Compound & Symmetry & System & Theory & Remark & Result \\
\hline
Fe2TiO5 (0 1 1) & Cmcm & on: cation & r²SCAN & - & adsorption energy E_ads of H2O on a surface metal or metalloid cation -1.03 eV; adsorption energy E_ads of NH3 on a surface metal or metalloid cation -1.18 eV; E_ads(H2O) − E_ads(NH3) on a metal or metalloid ion 0.15 eV \\
TcBe3 & P4/mmm & spin polarization neglected & r²SCAN & - & volume 9.5 A^3/atom \\
SrAl5 & P6/mmm & - & r²SCAN+rVV10 & - & theoretical E_gap 0.00 eV \\
SrIn2As2 & P6_3/mmc & - & HSE06 with spin-orbit coupling where it matters, averaged at 300 K, over all directions & - & average effective mass of holes with the HSE06 hybrid functional 0.10 mₑ \\
InAlN2 (10-13) & P3m1 & - & r²SCAN & may be polar & surface formation energy 1.93 J m-2 \\
Ca4PtGa3 & Pmm2 & - & r²SCAN & - & modulus of rigidity (G) 22 GPa; tensile modulus 57 GPa \\
MgHg2Te3 (0 1 0) & Cc & - & r²SCAN & on (010), C next to Mg, H to Te & r2SCAN CH4* dissociation barrier 2.22 eV; activation barrier Ea for dissociative adsorption of CH4(g) calculated with the r2SCAN functional 2.08 eV; E_ads(dissociated CH4, adjacent fragments, r2SCAN) 1.79 eV; DFT-r2SCAN transition-state energy for bond cleavage in CH4 2.08 eV \\
Cr8Ru & I4/mmm & - & r²SCAN & - & largest local moment 2.51 μ_B; magnetisation μ0M 0.00 T; absolute spin polarisation at the Fermi level 0.00 %; E(lowest non-FM order) − E(FM) -253 meV per magnetic atom \\
InSbTe3 & P2_1/m & - & G0W0 with spin-orbit coupling & - & theoretical E_gap 0.48 eV \\
Pr2AuP3 & Pnma & (101) surface & r²SCAN & - & work function Φ 4.87 eV \\
LaPt2Ge3 & I4/mmm & - & r²SCAN & - & volume 19.8 A^3/atom \\
CdZnTe2 & I-42d & - & evGW0 from r²SCAN & - & evGW0 direct band gap 2.17 eV \\
AgIn3Sb2Te2 & P-4m2 & - & r²SCAN+rVV10 & - & theoretical smallest valence-to-conduction band separation at the same k-point 0.07 eV \\
manganosite (MnO) & - & (1 0 0) face & r²SCAN+U & - & adsorption energy E_ads of H2O on a surface metal or metalloid cation -0.54 eV; adsorption energy E_ads of CO on a surface metal or metalloid cation -0.26 eV; E_ads(CO) − E_ads(H2O) on a metal or metalloid ion 0.28 eV \\
Mg2BN2Br & C2/c & - & HSE & - & theoretical smallest valence-to-conduction band separation at the same k-point 5.12 eV; bandgap calculated with spin–orbit coupling (SOC) 4.64 eV \\
La2ZnO4 & Pnma & - & r²SCAN+rVV10 & - & elongation of the Wulff shape 1.14; flatness of the equilibrium crystal habit 1.09; fraction of the Wulff shape covered by the predominant {hkl} family 45 %; area-weighted mean surface energy from the Wulff construction 0.85 J m-2; formation energy at a particle size of 5 nm -2.966 eV per atom; Wadell sphericity of the Wulff polyhedron 0.874 \\
La2SnSb & Cmcm & - & GGA-PBEsol & - & volumetric mass density 6.63 g/cc; energy above the convex hull of competing phases 13 meV atom⁻¹; density of states at the Fermi energy 0.48 per eV per atom \\
Co2NiGe2 (0 0 1) & Pmma & spin polarization neglected & GGA-PBEsol & - & surface formation energy 2.03 J m-2 \\
MgGa2SiN4 & Pmn2_1 & - & r²SCAN+rVV10 & - & theoretical E_gap 3.60 eV \\
ScHf4N6 (0 0 1) & Cmcm & - & the study of adsorption in HSE06 (starting from r²SCAN's structures) & - & HSE06 adsorption energy of CO -1.396 eV \\
Ba3Hf2O7 & I4/mmm & - & r²SCAN & - & B0 135 GPa \\
LiMo2O4 & Imma & - & r²SCAN+U+rVV10 & - & volumetric mass density 5.32 g/cc; energy above the convex hull of competing phases 45 meV atom⁻¹ \\
Nd2Fe4Co13 & R3m & - & r²SCAN & 4f moments left out & total magnetic moment per atom 1.70 μB/atom \\
Ti4AlGe7 & I-4m2 & - & r²SCAN+rVV10 & - & volume 15.8 A^3/atom \\